DFT results

InGaZnO4 in P2/m, Cr on Ga's site, with its cations ordered, net spin 2 μB at charge +1 and 3 μB at charge 0 by HSE06 -> (+1/0) donor level above the valence band 2.00 eV, (+1/0) donor level below the conduction band 1.02 eV